According to r²SCAN, Zn2AlCr3S8 (space group R-3m) (at 300 K) has an ω at 50% κph accumulation of 57 cm⁻¹ and an ω at 90% κph accumulation of 152 cm⁻¹.